- NiIr₃Ge₄ (space group Pm): DFT (r2SCAN) enthalpy of formation -0.34 eV atom⁻¹
- rhombohedral SmOF: DFT (r2SCAN) enthalpy of formation -4.16 eV atom⁻¹
- ZrPdGa₂ (space group Pnma): DFT (r2SCAN) enthalpy of formation -0.73 eV atom⁻¹
- Tm₂PdAs (space group P2₁/m): DFT (r2SCAN) enthalpy of formation -1.23 eV atom⁻¹
- Rb₂CrF₈ (space group Pnma): r2SCAN+rVV10 enthalpy of formation -2.47 eV atom⁻¹
- Pr₁₅BiI₁₆O₈₀ (space group C2): DFT (r2SCAN) enthalpy of formation -1.50 eV atom⁻¹
- VBe₄ (space group I4/mmm): DFT (r2SCAN) enthalpy of formation -0.02 eV atom⁻¹
- W24Mo7Ge (space group Fm-3m): DFT (r2SCAN) enthalpy of formation 0.03 eV atom⁻¹
- Ca₄Zr₃O₁₀ (space group Pbca): DFT (r2SCAN) enthalpy of formation -3.55 eV atom⁻¹
- Sc₁₅In₁₆TiS₄₈ (space group P1): HSE06+D3 enthalpy of formation -1.40 eV atom⁻¹
- Pd₈TcSe₁₅ (space group P1): r2SCAN+rVV10 enthalpy of formation -0.20 eV atom⁻¹
- CdZnSeS (space group R3m): DFT (r2SCAN) enthalpy of formation -0.79 eV atom⁻¹
- VS₃ (space group P2₁/m): r2SCAN+D4 enthalpy of formation -0.79 eV atom⁻¹
- TmNiSn (space group Pnma): r2SCAN+rVV10 enthalpy of formation -0.74 eV atom⁻¹
- SrSc₂O₄ (space group Cmcm): DFT (r2SCAN) enthalpy of formation -3.63 eV atom⁻¹
- Y₆Co₂Ga (space group Immm): DFT (r2SCAN) enthalpy of formation -0.22 eV atom⁻¹
- Ta2Si2O7 (space group Cmc21): hybrid DFT (HSE06) enthalpy of formation -2.16 eV atom⁻¹
- CoZn₁₅Sn₁₆Sb₁₆As₁₆ (space group P1): r2SCAN+rVV10 enthalpy of formation -0.14 eV atom⁻¹
- La₂MgNiO₆ (space group R3̄): r2SCAN+rVV10 enthalpy of formation -2.90 eV atom⁻¹
- W₃B₂ (space group P4/mbm): DFT (r2SCAN) enthalpy of formation -0.28 eV atom⁻¹
- NiGe₂ (space group Cmce): DFT (r2SCAN) enthalpy of formation -0.09 eV atom⁻¹
- Hg₃TeS₂ (space group Cc): r2SCAN+rVV10 enthalpy of formation -0.17 eV atom⁻¹
- GeAsTe₃ (space group R3̄): r2SCAN+rVV10 enthalpy of formation -0.02 eV atom⁻¹
- BaSrInNbO₆ (space group F4̄3m): DFT (r2SCAN) enthalpy of formation -2.88 eV atom⁻¹